With HSE06, we obtain for a slab cut parallel to the (110) plane of Ta5W4Ru (about 9 Å thick, with Ni for the outermost Ru) a density of states within about 0.2 eV of the Fermi level of 0.603 states/eV per atom.
With MGGAC, we obtain for tetragonal LaRuFeSi2(100) (I-4m2) (8.2 Å film) a density of states within about 0.2 eV of the Fermi level of 0.517 states/eV per atom, a spin polarisation near the Fermi level of 1.28 % and a largest spin moment on one atom of 2.668 μB.
Calculations on tetragonal CaRh2Al2(100) (P4/mbm) (11.1 Å film) with WC yield a density of states within about 0.2 eV of the Fermi level of 0.398 states/eV per atom.
Calculations on tetragonal TiMoSn(110) (I4/mmm) (8.9 Å film) with r2SCAN yield a density of states within about 0.2 eV of the Fermi level of 0.910 states/eV per atom.
With PBEsol, we obtain for tetragonal RhNi4(001) (I4/mmm) (8.7 Å film) a density of states within about 0.2 eV of the Fermi level of 1.836 states/eV per atom, a spin polarisation near the Fermi level of -48.04 % and a largest spin moment on one atom of 0.784 μB.
Calculations on a (10-10) film of Cu7Zn2 (about 12 Å thick, with Ni for the outermost Cu) with PBEsol yield a density of states within about 0.2 eV of the Fermi level of 0.427 states/eV per atom.
Calculations on cubic MnFeNiGa (F-43m) with TM yield a density of states within about 0.2 eV of the Fermi level of 0.536 states/eV per atom, a mean Fermi velocity of 1.903 10⁵ m/s, a spin polarisation near the Fermi level of 88.12 % and a largest spin moment on one atom of 2.767 μB.
With optPBE-vdW, we obtain for hexagonal ScZn2(10-10) (P63/mmc) (13.5 Å film) a density of states within about 0.2 eV of the Fermi level of 0.956 states/eV per atom.
Calculations on monoclinic NbPd(100) (C2/m) (4.5 Å film) with r2SCAN+SOC (remark: doubtful) yield a density of states within about 0.2 eV of the Fermi level of 0.760 states/eV per atom.
Calculations on monoclinic AgCuAl(001) (P21/m) (8.2 Å film) with WC yield a density of states within about 0.2 eV of the Fermi level of 0.275 states/eV per atom.
Calculations on a slab cut parallel to the (100) plane of CaNiCN (about 9 Å thick (on the ordered crystal's own axes)) with HSE06 yield a density of states within about 0.2 eV of the Fermi level of 0.307 states/eV per atom.
With PBEsol+D3(BJ), we obtain for tetragonal U2W(100) (I4/mmm) (6.8 Å film) a density of states within about 0.2 eV of the Fermi level of 2.207 states/eV per atom.
With r2SCAN+rVV10, we obtain for monoclinic VMo2(001) (C2/m) (4.4 Å film) a density of states within about 0.2 eV of the Fermi level of 1.339 states/eV per atom.
With r2SCAN, we obtain for cubic MnRhSb(110) (F-43m) (10.6 Å film) a density of states within about 0.2 eV of the Fermi level of 0.549 states/eV per atom, a spin polarisation near the Fermi level of 3.38 % and a largest spin moment on one atom of 4.251 μB.
With r2SCAN+D3(BJ)-ATM+SOC, we obtain for tetragonal BaAu2GaAl(100) (I-4m2) (8.9 Å film) a density of states within about 0.2 eV of the Fermi level of 0.651 states/eV per atom.
With TASK, we obtain for the (100) surface of AgAl (P4/nmm) (7.1 Å film) (remark: doubtful) a density of states within about 0.2 eV of the Fermi level of 0.270 states/eV per atom.
With vdW-DF3-opt1, we obtain for tetragonal NbMo4Cr (P4/mmm) a density of states within about 0.2 eV of the Fermi level of 0.670 states/eV per atom.
With r2SCAN+SOC, we obtain for cubic RhIn2(111) (Fm-3m) (7.2 Å film) a density of states within about 0.2 eV of the Fermi level of 0.614 states/eV per atom.
With vdW-DF3-opt2, we obtain for tetragonal ScNi2B2C (I4/mmm) a density of states within about 0.2 eV of the Fermi level of 0.531 states/eV per atom.
Calculations on tetragonal Pd7AlGe2 (I4/mmm) with PBEsol yield a density of states within about 0.2 eV of the Fermi level of 0.293 states/eV per atom, a shear modulus (Hill average) of 58.29 GPa, a Young's modulus (Hill average) of 157.3 GPa, an elastic constant C11 of 236.6 GPa, an elastic constant C12 of 150.7 GPa and an elastic constant C13 of 139.8 GPa.
Calculations on orthorhombic YPtGa4(110) (Cmcm) (12.2 Å film) with optB88-vdW yield a density of states within about 0.2 eV of the Fermi level of 0.410 states/eV per atom.
With LDA, we obtain for monoclinic Ag4Al7(001) (C2/m) (13.1 Å film) a density of states within about 0.2 eV of the Fermi level of 0.378 states/eV per atom.
Calculations on a sheet of CoSeS (P3m1) (2 layers) with rVV10 yield a density of states within about 0.2 eV of the Fermi level of 0.752 states/eV per atom.
With r2SCAN, we obtain for tetragonal Ir4Al(001) (I4/m) (9.6 Å film) a density of states within about 0.2 eV of the Fermi level of 0.845 states/eV per atom.
Calculations on cubic La6In2N(111) (Fm-3m) (11.6 Å film) with LDA yield a density of states within about 0.2 eV of the Fermi level of 1.183 states/eV per atom.
With PBEsol, we obtain for the (001) surface of ScZr8 (I4/mmm) (6.6 Å film) a density of states within about 0.2 eV of the Fermi level of 1.875 states/eV per atom.
Calculations on orthorhombic ZrCoSi(010) (Pnma) (5.7 Å film) with LDA yield a density of states within about 0.2 eV of the Fermi level of 0.815 states/eV per atom.
With rVV10, we obtain for hexagonal InSn(11-20) (P-6m2) (14.6 Å film) a density of states within about 0.2 eV of the Fermi level of 0.540 states/eV per atom.
With vdW-DF2, we obtain for the (010) surface of Y6C2PS3 (C2/m) (5.6 Å film) a density of states within about 0.2 eV of the Fermi level of 0.426 states/eV per atom.
Calculations on an atomically thin sheet of tetragonal Eu3Bi2S4F4 (I4/mmm) (2 layers) with BEEF-vdW yield a density of states within about 0.2 eV of the Fermi level of 2.322 states/eV per atom, a spin polarisation near the Fermi level of 92.68 % and a largest spin moment on one atom of 6.550 μB.
Calculations on rhombohedral Y2Ni2Se (R-3m) with PBEsol yield a density of states within about 0.2 eV of the Fermi level of 0.841 states/eV per atom, a spin polarisation near the Fermi level of -11.95 %, a shear modulus (Hill average) of 36.55 GPa, a Young's modulus (Hill average) of 97.11 GPa, an elastic constant C11 of 151.9 GPa and an elastic constant C12 of 80.31 GPa.
With LDA, we obtain for tetragonal Hf2Co2Au (P4/mbm) a density of states within about 0.2 eV of the Fermi level of 0.891 states/eV per atom.